monoclinic ZrO2 (space group P21/c, monoclinic), substitutional arsenic on the oxygen site, threefold O site, charge +5, As relaxed off the site, like an interstitial beside a vacancy / DFT (r2SCAN) / d(As–O) for the nearest O atom among the neighbours of As and of its original site: 1.80 angstrom / As–O stretching force constant for the nearest O among the neighbors of As and of its initial site: 14.8 eV/Å² / As–O distance for the 2nd nearest O atom among the neighbors of As and of its initial site: 1.82 angstrom / k_stretch(As–O) for the 2nd nearest O neighbouring As or its starting site: 13.3 eV/Å² / As–O distance for the 3rd nearest O atom among the neighbors of As and of its initial site: 1.90 angstrom / longitudinal spring constant between arsenic and its 3rd nearest oxygen atom among the neighbors of its relaxed and initial positions: 5.3 eV/Å²